DFT results

Formula & Symmetry & Theory & Result \\
\hline
Gd$_3$Bi$_5$O$_{12}$ & I$\bar{4}$3m, no. 217 & DFT (r2SCAN) & electron density of states mass 6.3 m_e; effective density of conduction states at 300 K 3.9e+20 per cm³; distance to the next conduction band of its spin 0.05 eV; distance to the conduction bottom of the other spin 0.01 eV; hole mass 4.1 m_e; hole density of states mass 3.1 m_e \\
Rb$_2$PuZrTe$_4$ & P2/m, no. 10 & r²SCAN+rVV10 & spin polarisation of current 100 % \\
RbC$_2$N$_2$I$_3$ & Pmmn, no. 59 & r²SCAN+rVV10 & mean electron effective mass 1.60 electron masses \\
La$_8$GeP$_5$ & I$\bar{4}$, no. 82 & r²SCAN+rVV10 & magnetisation 0.018 T; spin polarisation at Fermi level -1 % \\